When the C-vacancy pair (C_{Si}–V_{O}) in α-quartz SiO2 (net spin 0 μB at charge 0 and 1 μB at charge -1, in a metastable form at charge -1) is calculated with DFT-r2SCAN (remark: from an extrapolated curve; such values missed their lab check), the E_rel (q = -1, from the q = 0 geometry) is 1.90 eV.
We ran RPBE on rescaled r²SCAN geometries on a Cl interstitial defect (Cl_{i}) in ruthenium oxide (RuO2) in P4_2/mnm (Cl takes a site of O and pushes that atom out, under 1 bar of Cl2, if no compound forms) (remark: not checked against measurements; run without spin, though r2SCAN would give the crystal moments) and found that its common logarithm of the equilibrium Cl-to-host atom ratio in solid solution at 100 °C is -76.8, its common logarithm of the equilibrium Cl-to-host atom ratio in solid solution at 400 °C is -44.7 and its common logarithm of the equilibrium Cl-to-host atom ratio in solid solution at 800 °C is -29.7.
When an O atom (bonded to 1 In, 2 Ga and 1 Zn; to 2 Ga and 1 Zn without the defect; 2.54 Å from the defect) at an O vacancy (charge 0; the missing O was bonded to 1 In and 2 Ga; nearest metals Ga at 1.3 Å, In at 1.9 Å, Ga at 2.0 Å, Zn at 3.3 Å and Ga at 3.4 Å) in amorphous In-Ga-Zn-O (In:Ga:Zn = 1:4:1) is calculated with DFT-r2SCAN (remark: such values missed their lab check; a learned potential made the glass), the ¹⁷O C_Q is -3.54 MHz and the quadrupolar asymmetry is 0.78.
When the Cl-Zn pair (Cl_{O}–Zn_{Ga}) in beta-Ga2O3 in C2/m (charge +1, spin 1/2, on the Ga site with 4 O at a mean 1.84 Å and the O site with 3 Ga at a mean 1.91 Å, about C1 symmetry, nucleus: Zn with 3 O at 1.84 to 1.93 Å and 1 Cl at 2.31 Å, part of the defect, 1.93 Å from the atom with the most spin) is calculated with r²SCAN on HSE06 geometries (remark: the isotropic part lacks core polarization), the isotropic hyperfine coupling constant of ⁶⁷Zn is -13.0 MHz and the Zn-67 anisotropic HFCC A_dip (A∥ = A_iso + 2A_dip) is -1.20 MHz.